optB88-vdW//rev-vdW-DF2 run on BN adsorbed on Ni/Si-terminated NiSi(111) (remark: the same calculation in rev-vdW-DF2 missed its lab check) finished: formation energy relative to BH3(g), NH3(g) and H2(g) = -1.16 eV
RPBE ΔSCF on r2SCAN+rVV10 geometries run on Ru(0001)-p(2×2)-O (θ = 1/4, hcp sites), surface O atom (bonded to 2 Ru, and to Mo of the adsorbate; 0.4 Å above the adsorbate-free surface's top heavy atom) beside reacted MoO2Cl2 (split into ClMoO2 (on O and Ru) and Cl (on Ru)), areal coverage of 0.99 per square nanometer (remark: its lab check passed, but had no case like this; other products may be lower) finished: binding energy of the O 1s photoemission line (zero at the Fermi level, calibrated using one measured line) = 530.27 eV
rev-vdW-DF2//r2SCAN+rVV10 run on adsorbate-free Ge(001)-(2×1), reaction PH3(g) → PH2* + H* (dissociative adsorption; PH2 goes to the Ga atom and H to the Ge atom) at the two atoms of one dimer (bare Ge and bare Ga), 2.56 nm² surface cell (remark: not checked against measurements) finished: reaction energy ΔE, separated reactants → product = -0.82 eV
HSE run on monoclinic hafnia, As at the O position, charge 0, spin 1/2, on the O site with 3 Hf at a mean 2.08 Å, about C1 symmetry, nucleus: O with 3 Hf at 2.07 to 2.21 Å, 2.59 Å from the atom with the most spin (remark: this charge is never the stable one) finished: a_iso(¹⁷O) = -18.2 MHz, ¹⁷O anisotropic hfi parameter (A∥ − a)/2 = -7.20 MHz, Voronoi spin population of the atom = 0.046 electrons, local s-channel spin population (PAW-sphere projection) = 0.002 electrons, atomic p spin population ρ_p (PAW sphere) = 0.035 electrons
r²SCAN run on bixbyite indium(III) oxide in Ia-3, C-Al pair (C_O–Al_In), charge +4, C1 symmetry, local vibrational mode: the 2nd highest of 7 found about its light atoms, mainly a stretch of O-C (remark: its lab check passed, but had no case like this; further local modes may be missing) finished: harmonic frequency = 1384 cm-1, harmonic LVM frequency (defect carbon as ¹³C instead of ¹²C) = 1348 cm-1, harmonic vibrational frequency with ¹⁸O substituted for ¹⁶O at an O site 1.28 Å from the defect C atom = 1358 cm-1
PBE0-D3(BJ) run on gas-phase reaction Te(nPr)Cl → TeCl + nPr finished: d_reactant(Te-C), leaving ligand = 2.143 Å, Wiberg-Mayer bond order to the leaving group (total) = 0.97, relaxed force constant of the cleaved bond, before cleavage = 200 N/m, Bader fragment charge of the leaving ligand before dissociation = -0.14 e, bond snapping energy (electronic, unrelaxed fragments) = 277 kJ mol⁻¹
LDA run on polar orthorhombic (Pca21) HfO2 with Al on 6.25% of the cation sites and compensating vacancies on 1.56% of the O sites, clamped to the polar phase's (001) plane at +1% biaxial strain, in its own lowest orientation, one quasi-random Hf30Al2O63 cell (remark: not checked against measurements) finished: energy difference from the polar Pca2_1 film, E − E_film(Pca2_1) = -4.9 meV per formula unit
r2SCAN+rVV10//rev-vdW-DF2 run on COH on the Al/Ni-terminated (110) surface of NiAl (remark: the same calculation in rev-vdW-DF2 missed its lab check) finished: formation energy relative to CH4(g), H2O(g) and H2(g) = 2.33 eV
r2SCAN+rVV10 run on otherwise H-covered Si(001)-2×1, reaction SiH3Cl(g) → SiH3* + Cl* (dissociative adsorption; SiH3 goes to the Ge atom and Cl to the Si atom) at the two atoms of one dimer (bare Si and bare Ge), 2.36 nm² cell finished: ZPE correction to the activation barrier, relative to the adsorbed state = -0.01 eV, ZPE contribution to the saddle-point energy relative to the separated reactants = 0.02 eV, ΔZPE_ads before reaction = 0.03 eV, ZPE(product) − ZPE(separated reactants) = 0.02 eV
HSE06 on r2SCAN geometries run on non-crystalline In–Ga–Zn oxide with [In]:[Ga]:[Zn] = 2:1:1, O atom (neighbours Zn at 1.89 Å (which has 3 O), Zn at 2.00 Å (4 O), In at 2.11 Å (5 O), In at 2.26 Å (6 O); 2.7 Å from the defect) at an O vacancy holding one H (charge +1; as H on metal; the missing O was bonded to 2 In and 2 Zn; nearest metals Zn at 2.0 Å, In at 2.2 Å, In at 2.2 Å, Zn at 2.5 Å and Zn at 3.5 Å) (remark: such values missed their lab check; a learned potential made the glass) finished: ¹⁷O quadrupolar coupling constant C_Q = 2.16 MHz, asymmetry η_Q of the quadrupole coupling tensor = 0.51
r²SCAN run on V_O in an m-HfO2(010) stack with Mo(110) electrodes on both sides and 5.6 excess O/nm², 3-fold Hf-coordinated site in m-HfO2, 7.3 Å from the electrode's outermost plane at interface 2, 9.4×10¹³ cm⁻² (remark: one site in one model; not checked against measurements) finished: E^f at E_F of the metal electrode, vs. O2 molecules = 6.82 eV, scavenging energy for moving this site's O to an interstitial site inside the electrode (negative = favourable) = 5.97 eV, relocation energy of oxygen from this site to the nearest interface (negative if favorable) = 2.84 eV
B2GP-PLYP-D3(BJ)//ωB97X-D3(BJ) run on gas-phase dissociative ionization e⁻ + iPr → C3H6 + H⁺ + 2 e⁻, parent molecule: isopropyl radical (remark: not checked against measurements) finished: thermochemical threshold at 0 K = 15.09 eV
r2SCAN+rVV10 run on H–Si(100)(2×1) with one Si–H bond per dimer atom, loss peak (mostly the Si-H stretch of SiH bonded to three Si) in the infrared difference spectrum (after less before, reacting groups only, field normal to the surface, 20 cm-1 line width) of the step Si-H* + Hf(NEtMe)4 → Si-NEtMe* + HfH(NEtMe)3, cell area 1.2 nm² (remark: the product may have lower forms) finished: harmonic vibrational frequency = 2156 cm-1
r2SCAN-D4/SMD//B3LYP-D4 with no outer waters run on reaction [Cu(H2O)4]⁺ + C7H5O2⁻ ⇌ [Cu(C7H5O2)(H2O)2] + 2 H2O in aqueous solution, ligand, in any protonation state: benzoate (remark: the same calculation in ωB97M-V/SMD missed its lab check; the method's mean absolute error on like measurements is 8.8 log units) finished: log10 K_assoc at T = 25 °C = 8.4
r2SCAN+rVV10 run on epitaxial Ir strained to the in-plane lattice of Mo(110), 2 atomic layers thick finished: workfunction = 5.63 eV, shortest bond from the contact layer to a substrate Mo atom = 2.67 Å, Bader charge q per atom, first atomic layer = -0.30 e, magnitude of the topmost atomic layer's Hirshfeld magnetic moment per atom (spin only) = 0.48 μB, ε_d − E_F (top layer) = -2.09 eV
ωB97M-V without VV10//ωB97X-D3(BJ) run on gaseous MoBr, name: molybdenum monobromide (remark: not checked against measurements) finished: mean static electronic polarizability ⟨α⟩ = 11.2 Å^3
harmonic transition-state theory on RPBE//rev-vdW-DF2 run on cyclo[CH(SiCl2)CHCHCHCH](a) → Cp(a) + SiCl2(a) step on a CoSi2(110) slab with mixed Co–Si termination (remark: the saddle has no imaginary mode on a rigid slab) finished: 200 °C forward rate constant, log10(k/s⁻¹) = 2.8, 300 °C forward rate constant, log10(k/s⁻¹) = 4.5, 400 °C forward rate constant, log10(k/s⁻¹) = 5.6, lg(k_rev/s⁻¹) at 300 °C, site-normalised, unit coverages = 5.7
r2SCAN+rVV10 run on free-standing (011) slab of polar orthorhombic (Pca21) Hf0.5Zr0.5O2 with 8 cation layers, polar axis along c, alternating Hf and Zr planes, 2 H2O adsorbed on each surface and 1 H⁺ transferred from the positive to the negative surface per 37 Å² cell (remark: not checked against measurements) finished: ECoN in cation layer 7 (numbered from the positive face of the polarization) = 6.7, ECoN in cation layer 8 (numbered from the positive face of the polarization) = 6.2
HSE06-D3//r2SCAN+rVV10 run on InMe3 adsorbed on α-cristobalite SiO2(101) with 4.9 F per nm², molecular adsorption, coverage 0.61 nm⁻² (remark: not checked against measurements) finished: adsorption energy (negative if bound) = -0.49 eV
r2SCAN ΔSCF run on non-crystalline In–Ga–Zn oxide with [In]:[Ga]:[Zn] = 2:3:1, O atom (neighbours Ga at 1.79 Å (which has 4 O), In at 2.09 Å (6 O); 3.47 Å from the defect) at an O vacancy (charge +2; the missing O was bonded to 1 In, 1 Ga and 1 Zn; nearest metals In at 2.8 Å, Zn at 2.9 Å, Ga at 3.1 Å, In at 3.3 Å and Ga at 3.5 Å) (remark: not checked against measurements; a learned potential made the glass; includes a lasting rearrangement of the glass; without the cell's charged background, about 0.2 eV higher per unit of positive charge) finished: O 1s core-level shift (CLS) from the mean O binding energy in the pristine film = -0.40 eV
RPBE//rev-vdW-DF2 run on Si2Cl6 on the Si-terminated IrSi(011) surface (axes b < a < c) (remark: the same calculation in rev-vdW-DF2 missed its lab check) finished: adsorption energy E_ads (negative = bound) = 0.40 eV, formation energy relative to HCl(g), SiH4(g) and H2(g) = -3.61 eV
HSE06 on r2SCAN geometries run on amorphous In-Ga-Zn oxide (In:Ga:Zn = 1:1:2), O atom (bonded to 1 In, 1 Ga and 2 Zn; 2.62 Å from the defect) at interstitial H (charge -1; as H on metal; nearest metals Zn at 1.7 Å, Zn at 1.8 Å, Ga at 2.2 Å, Zn at 2.9 Å and Zn at 3.1 Å) (remark: such values missed their lab check; a learned potential made the glass; usually not the lowest form at this charge; includes a lasting rearrangement of the glass) finished: ¹⁷O quadrupolar coupling constant C_Q = 3.54 MHz
B2GP-PLYP-D3(BJ)//ωB97X-D3(BJ) run on gaseous SiF(NH3), name: amminefluorosilicon (remark: not checked against measurements) finished: vertical IE = 6.04 eV, adiabatic ionization energy = 5.91 eV, adiabatic electron affinity (optimised anion fragmented but still loosely held together) = 0.25 eV, VDE of the anion (dissociated into weakly bound fragments) = 1.11 eV
ωB97X-D3(BJ) run on gaseous c-C4F8O⁺, doublet, cation of: octafluorotetrahydrofuran finished: minimum bond length d_min(C–F) = 1.280 Å, largest bond distance r(C–F) = 1.326 Å, minimum bond length d_min(C–O) = 1.306 Å, largest bond distance r(C–O) = 1.454 Å, smallest carbon-carbon bond distance = 1.578 Å, longest C–C bond distance = 2.039 Å